## YZn3, (001) film, about 10 Å thick, with Li for the outermost Zn
r²SCAN results
DOS near EF (about ±0.2 eV): 0.531 states/eV per atom

## WMoSi₂ (P4mm)
r²SCAN results
DOS near EF (about ±0.2 eV): 0.295 states/eV per atom
avg. Fermi velocity vF: 4.364 10⁵ m/s

## Ag2Al (C2/m)
OFR2 results
DOS near EF (about ±0.2 eV): 0.278 states/eV per atom

## (010)-oriented TiNb₂Mo₃ surface (Amm2), 6.8 Å film
r²SCAN results
DOS near EF (about ±0.2 eV): 1.223 states/eV per atom

## CrMnAl2 (P4mm)
HSEsol results
DOS near EF (about ±0.2 eV): 0.276 states/eV per atom
avg. Fermi velocity vF: 3.803 10⁵ m/s

## (100)-oriented BaCrS₂ surface (P4/nmm), 6.8 Å film
GGA-PBEsol results
DOS near EF (about ±0.2 eV): 0.297 states/eV per atom
spin polarization near the Fermi level: 99.23 %
maximum spin magnetic moment on a single atom: 3.373 μ_B

## (110)-oriented Au₈Ge surface (I4/mmm), 6.2 Å film
r2SCAN+SOC results
remark: doubtful
DOS near EF (about ±0.2 eV): 0.377 states/eV per atom

## Zr₃S₂Se₃Te (Cm)
rVV10 results
DOS near EF (about ±0.2 eV): 0.132 states/eV per atom
Hill-averaged shear modulus GH: 20.67 GPa
VRH-averaged elastic modulus E: 51.14 GPa
ν_VRH: 0.237

## (112̄0)-oriented RhNi₂Te₆ surface (P3̄1m), 13.4 Å film
HSE06 results
DOS near EF (about ±0.2 eV): 0.356 states/eV per atom

## (110)-oriented La₂CoPtGe₄ surface (Amm2), 6.1 Å film
GGA-PBEsol results
DOS near EF (about ±0.2 eV): 0.569 states/eV per atom

## CoGe₂ (cobalt digermanide) (C2/m), (100) facet, 7.2 Å film
r²SCAN results
DOS near EF (about ±0.2 eV): 0.518 states/eV per atom

## (100)-oriented LaRhPdGa₂ surface (P4/nmm), 6.5 Å film
r2SCAN+SOC results
DOS near EF (about ±0.2 eV): 0.668 states/eV per atom

## MgPd₂Cu (Fm3̄m)
GGA-PBEsol results
DOS near EF (about ±0.2 eV): 0.181 states/eV per atom
avg. Fermi velocity vF: 9.383 10⁵ m/s
Hill-averaged shear modulus GH: 53.73 GPa
VRH-averaged elastic modulus E: 143.1 GPa
C11: 174.5 GPa
C12: 125.3 GPa

## Ti₄NiZn (P4/mmm)
r2SCAN+rVV10 results
DOS near EF (about ±0.2 eV): 0.724 states/eV per atom

## (100)-oriented La₅GaSe₄ surface (I4/m), 14.4 Å film
HISS results
DOS near EF (about ±0.2 eV): 0.352 states/eV per atom

## MoCo3 (Pmmn), (100) surface, 8.0 Å film
GGA-PBEsol results
DOS near EF (about ±0.2 eV): 1.128 states/eV per atom
spin polarization near the Fermi level: -36.59 %
maximum spin magnetic moment on a single atom: 0.946 μ_B

## TiCo₂Al₂, (100) surface slab, about 11 Å thick, with Ru for the outermost Al
r²SCAN results
DOS near EF (about ±0.2 eV): 0.603 states/eV per atom
spin polarization near the Fermi level: 5.79 %
maximum spin magnetic moment on a single atom: 1.659 μ_B

## Y₃Au₄Ga₂ (C2/m)
GGA-PBEsol results
DOS near EF (about ±0.2 eV): 0.488 states/eV per atom

## Y₃NiIn₃Sn₂ (P6̄2m)
vdW-DF2 results
DOS near EF (about ±0.2 eV): 0.578 states/eV per atom

## (100)-oriented VCo₄Ga₃ surface (I4/mmm), 4.0 Å film
r²SCAN results
remark: doubtful
DOS near EF (about ±0.2 eV): 0.554 states/eV per atom
spin polarization near the Fermi level: -41.90 %
maximum spin magnetic moment on a single atom: 1.373 μ_B

## Sc6PtTe2 (P-62m), (10-10) surface, 6.7 Å film
GGA-PBEsol results
DOS near EF (about ±0.2 eV): 1.440 states/eV per atom

## (112̄0)-oriented Mn₂Fe₂Co surface (R3m), 6.1 Å film
GGA-PBEsol results
remark: doubtful
DOS near EF (about ±0.2 eV): 1.294 states/eV per atom
spin polarization near the Fermi level: -3.94 %
maximum spin magnetic moment on a single atom: 2.872 μ_B

## (101)-oriented CaCu₄Zn₄ surface (I4/m), 3.8 Å film
r²SCAN results
remark: doubtful
DOS near EF (about ±0.2 eV): 0.239 states/eV per atom

## (110)-oriented Ag₄SnSb surface (P4/mmm), 10.5 Å film
r2SCAN+D3(BJ) results
DOS near EF (about ±0.2 eV): 0.279 states/eV per atom

## (001)-oriented Zr₂Ti₂C₃ surface (C2/m), 5.3 Å film
HSEsol results
DOS near EF (about ±0.2 eV): 0.473 states/eV per atom

## (101̄0)-oriented Sc₂Pt₃Sn surface (P3̄m1), 8.0 Å film
vdW-DF3-opt2 results
DOS near EF (about ±0.2 eV): 0.574 states/eV per atom

## TmAgSe2 (P212121), (001) surface, 6.8 Å film
GGA-PBEsol results
DOS near EF (about ±0.2 eV): 1.984 states/eV per atom
spin polarization near the Fermi level: -79.75 %
maximum spin magnetic moment on a single atom: 1.555 μ_B

## TiAg, (101) surface slab, about 14 Å thick, with Au for the outermost Ag
LDA results
DOS near EF (about ±0.2 eV): 0.782 states/eV per atom

## Mg3ZnIn (C2/m), (100) surface, 10.0 Å film
LDA results
DOS near EF (about ±0.2 eV): 0.379 states/eV per atom

## FePt₅Zn₄ (P4/mmm)
r²SCAN results
DOS near EF (about ±0.2 eV): 0.327 states/eV per atom
spin polarization near the Fermi level: -33.97 %
maximum spin magnetic moment on a single atom: 3.376 μ_B

## TiWB₂ (Amm2)
MS-B86bl results
DOS near EF (about ±0.2 eV): 0.196 states/eV per atom
avg. Fermi velocity vF: 4.893 10⁵ m/s

## (100)-oriented WPd₂ surface (Immm), 5.5 Å film
r²SCAN results
DOS near EF (about ±0.2 eV): 0.482 states/eV per atom